We ran SevenNet-l3i5 (machine-learned potential) on ordered Sn0.5Si0.5O2 in No. 20 (remark: without LO-TO splitting) and found that its highest-frequency Γ mode without LO–TO splitting is 997 cm⁻¹. We ran PET-MAD-S 1.6 (machine-learned potential) on ordered InAs0.2Sb0.8 in No. 119 (remark: without LO-TO splitting) and found that its highest-frequency Γ mode without LO–TO splitting is 200 cm⁻¹. We ran PBEsol on ScCoSn in Fmmm (remark: without LO-TO splitting) and found that its highest-frequency Γ mode without LO–TO splitting is 242 cm⁻¹. We ran PBEsol on ordered LiCl0.75Br0.25 in No. 166 (remark: without LO-TO splitting) and found that its highest-frequency Γ mode without LO–TO splitting is 416 cm⁻¹.